{"formula": "OH-terminated amorphous Al2O3 (7.2 OH nm⁻²)", "case": "methoxo(methyl)bis(methylcyclopentadienyl)hafnium adsorbed, 2.22 nm² cell", "xc": "transition-state theory on r2SCAN+rVV10", "remark": "not checked against measurements; includes a rearrangement of the surface; one patch of a glass that a learned potential made; the slab has a lower form", "Arrhenius activation energy of molecular desorption (250 °C) [eV]": 1.31, "log10 of the prefactor of molecular desorption in s⁻¹ (250 °C)": 22.7, "log10 of the rate constant of molecular desorption in s⁻¹ (150 °C)": 7.1, "log10 of the rate constant of molecular desorption in s⁻¹ (250 °C)": 10.1, "log10 of the rate constant of molecular desorption in s⁻¹ (350 °C)": 12.1}
{"formula": "OH- and NH-terminated β-Si3N4(0001) (6.0 OH/nm², 6.0 NH/nm²)", "case": "dichlorobis(cyclopentadienyl)hafnium adsorbed, 1.50 nm² cell", "xc": "transition-state theory on optB88-vdW//r2SCAN+rVV10", "remark": "not checked against measurements; the slab has a lower form", "Arrhenius activation energy of molecular desorption (250 °C) [eV]": 0.78, "log10 of the rate constant of molecular desorption in s⁻¹ (150 °C)": 8.5, "log10 of the rate constant of molecular desorption in s⁻¹ (250 °C)": 10.3, "log10 of the rate constant of molecular desorption in s⁻¹ (350 °C)": 11.5, "log10 of the rate constant of molecular desorption in s⁻¹ (450 °C)": 12.3}